Computed values

Calculations on MoO2Cl2 adsorbed on a full inhibitor layer of benzotriazole (bound by benzotriazole + OH* → C6H4N3* + H2O; 2.1 per nm²) on amorphous SiO2 with 4.1 OH per nm² (1.45 nm² cell) with transition-state theory on HSE06-D3(BJ)//r2SCAN+rVV10 (remark: not checked against measurements; one patch of a glass that a learned potential made; the slab has a lower form; with estimated vibrations) yield an activation energy of non-dissociative desorption at 400 °C (Arrhenius) of 1.21 eV, a decadic logarithm of the molecular desorption rate constant in s⁻¹ at 250 °C of 5.6, a decadic logarithm of the molecular desorption rate constant in s⁻¹ at 400 °C of 8.3 and a decadic logarithm of the molecular desorption rate constant in s⁻¹ at 550 °C of 9.9.